Formula & Space group & Functional & me* [m_0] \\
\hline
AlAuLiSc & F-43m, No. 216 & HSE06 hybrid DFT & 0.66 \\
InLaSe₂ & R-3m, No. 166 & r2SCAN meta-GGA & 1.00 \\
HgCd3S3Se & R3m & r2SCAN meta-GGA & 0.09 \\
CsNa2H3 & Immm & DFT-LDA & 0.47 \\